According to GGA-PBEsol, YCu2Ga2 in P4/nmm (remark: doubtful) has a DOS within ~0.2 eV of E$_F$ of 0.512 states/eV per atom.
At the v2-sregTM level, trigonal Ni$_5$Ir$_2$Fe$_3$ in P3m1 shows a DOS within ~0.2 eV of E$_F$ of 1.237 states/eV per atom, a spin polarization near the Fermi level of -25.62 % and a largest local spin magnetic moment μ$_{spin}$ of 2.636 Bohr magnetons.